Task: estimate the r2SCAN+rVV10 result for a free-standing (011) film of 12 cation layers cut from polar orthorhombic (Pca21) ZrO2 (polar axis c, with 3 H2O taken up on each face and 1 × (H⁺ taken off on the positive face and H⁺ added on the negative face) per 38 Å² cell) (remark: not checked against measurements; some molecules are loosely bound and turn easily; sensitive to the arrangement of H).
Answer: electron potential energy in vacuum outside the positive polar surface minus that outside the negative one -0.58 eV

Q: What does PBEsol on r2SCAN+rVV10 geometries give for a freestanding (111)-oriented Hf$_{0.5}$Zr$_{0.5}$O$_2$ thin film 3 cation layers thick, cut from the ferroelectric orthorhombic Pca2_1 phase (polar axis c, Hf and Zr in alternate planes, with 4 × (O replaced by 2 F) on each face per 45 Å² cell) (remark: not checked against measurements; it may have no barrier to the lower form; only metastable)?
A: The electron potential energy in vacuum outside the positive polar surface minus that outside the negative one is -0.62 eV.